Calculated properties

formula & space group & functional & remark & result \\
\hline
KSrGeCl$_5$ & C2/c & HSE06 & - & calculated E$_g$ (direct) 4.93 eV; calculated band gap in the presence of spin-orbit coupling 4.88 eV \\
Pr2W2O9 & P21/c & HSE06 & 4f levels left out & calculated E$_g$ (direct) 4.79 eV; calculated band gap in the presence of spin-orbit coupling 4.74 eV; calculated smallest same-k valence-to-conduction gap with SOC 4.74 eV \\
C$_{24}$H$_{46}$Cl$_2$P$_2$Pd & P$\bar{1}$ & HSE06 & - & calculated E$_g$ (direct) 4.13 eV; calculated band gap in the presence of spin-orbit coupling 3.80 eV \\
HgPaI6 & C2/m & HSE06 & - & calculated E$_g$ (direct) 1.63 eV \\